Calculated properties

electron-impact fragmentation of TaO(OH) gas into the cation Ta(OH)⁺ and the atomic anion O⁻; r2SCAN-D4//ωB97X-D3(BJ) (remark: not checked against measurements; a ground state's spin is unsure); thermochemical threshold energy at 0 K 13.59 eV
atomic H adsorbed on bare Ge(111), with adatoms and rest atoms (2×2), coverage 0.60 per nm²; r2SCAN+rVV10 (remark: the gap nearly closes, so it's sensitive to the cell and method); net Bader charge on the adsorbate -0.31 e; vacuum level shift on adsorption -0.06 eV; magnitude of the adsorbate's Hirshfeld spin moment 0.00 μB
C-decorated (10$\bar{1}$3)[1$\bar{2}$10] symmetric tilt grain boundary in hcp Ru, interstitial, 4.5 solute atoms per nm²; r2SCAN + Landauer transport (remark: this method missed its lab check on pure metals' clean boundaries; may not be converged); specific resistance added to the clean boundary's 0.065 fΩ m²; specific resistance 0.383 fΩ m²; mean electron reflection probability 40.2 %; Landauer conductance per area 1.050 ×10¹⁵ S/m²
the gas-phase reaction In(NH2)(NMe2)2 → In(NMe2)2 + NH2; PBE0-D3(BJ) (remark: not checked against measurements); bond dissociation enthalpy at 298 K 273.3 kJ/mol; reaction entropy at 298 K and 1 bar 138 J/(mol K)
rutile TiO2, (111) film strained 50% of the way to the lattice of RhO2, space group Imma, the ideal rutile cell's axes a ≤ b; DFT-PBEsol (remark: not checked against measurements); lattice constant a 4.565 Å; lattice constant b 4.565 Å; lattice constant c 2.954 Å; volume per formula unit 30.77 Å³; largest deviation of a cell angle from 90° 0.9 degrees
the gas-phase dissociative ionization e⁻ + SiMe3(NHMe) → SiMe2(NHMe)⁺ + CH3 + 2 e⁻; ωB97M-V//ωB97X-D3(BJ) (remark: not checked against measurements); thermochemical threshold energy at 0 K 9.35 eV
amorphous Ta$_{2}$O$_{5}$ surface with an OH density of 4.7 nm⁻², reaction HfCp2Cl2 → Hf(C5H5)2Cl* + Cl* (HfCp2Cl2 = dichlorobis(cyclopentadienyl)hafnium), 1.27 nm² cell, gas at 10 Pa; transition-state theory on rev-vdW-DF2//r2SCAN+rVV10 (remark: this method missed its lab check on sticking probabilities; one patch of a glass that a learned potential made; the product can fall back, so it assumes a further step that takes 1 s; the slab has a lower form); log10 of the net rate per site in s⁻¹, ignoring competing reactions (150 °C) -2.3; log10 of the net rate per site in s⁻¹, ignoring competing reactions (250 °C) -4.5; log10 of the net rate per site in s⁻¹, ignoring competing reactions (350 °C) -6.2; log10 of the net rate per site in s⁻¹, ignoring competing reactions (450 °C) -7.3
monoclinic hafnium(IV) oxide, tin-for-hafnium substitution adjacent to a silicon-for-hafnium substitution, charge -2, atom: Sn with 7 O at 2.12 to 2.56 Å, part of the defect; DFT-r2SCAN; Bader charge of Sn (ground state) 1.52 e
amorphous In-Zn-O with In:Zn = 1:1, O atom (of a hydroxyl; neighbours Zn at 1.96 Å (which has 5 O), Zn at 2.05 Å (4 O), In at 2.25 Å (5 O); H at 0.976 Å; 0.98 Å from the defect) at interstitial H (charge +1; as a hydroxyl; nearest metals Zn at 2.3 Å, Zn at 2.5 Å, In at 2.7 Å, Zn at 2.7 Å and In at 2.9 Å); LAK with a full core hole on r2SCAN geometries (remark: such values missed their lab check; a learned potential made the glass; includes a lasting rearrangement of the glass); shift of the onset of the O K-edge absorption (relative to the same atom without the defect) 2.07 eV; shift of the centroid of the O K-edge absorption (relative to the same atom without the defect) 0.98 eV
a-In–Ga–Zn–O with cation ratio In:Ga:Zn = 4:2:3, O atom (bonded to 3 In and 1 Zn at 1.97 to 2.20 Å), defect-free, quenched sample 1; LAK on r2SCAN geometries (remark: such values missed their lab check; a learned potential made the glass); quadrupole coupling C_Q of ¹⁷O -1.57 MHz
carbon (No. 194), graphitic structure, in shear on (0001) along [2-1-10], other stresses relaxed; r2SCAN+rVV10 (remark: so low a stress is rough, and there may be a later peak); true shear stress (at 1.4% shear strain) 0.06 GPa; true shear stress (at 3.5% shear strain) 0.15 GPa; true shear stress (at 7% shear strain) 0.25 GPa; true shear stress (at 8.8% shear strain) 0.28 GPa; true shear stress (at 10.1% shear strain) 0.29 GPa; true shear stress (at 10.5% shear strain) 0.29 GPa
cobalt metal (No. 194), open [1$\bar{1}$00] step on the (0001) surface, unreconstructed, one layer high, from the vicinal (11-26) surface with terraces 3.7 Å wide, mean of two alternating steps; RPBE on rescaled PBEsol geometries (remark: the same calculation in r2SCAN+rVV10 missed its lab check); step formation energy per period 740 meV; step formation energy per length 169.8 meV/Å